Calculated properties

1. zincblende cadmium monosulfide [F$\bar{4}$3m], (001)-plane biaxial strain: +2.4%, cell clamped out of plane: WC electron effective mass m* 0.10 m0; vs experiment: unstrained CdS (phase not stated): electron mass 0.21 m_e (weighted average over directions)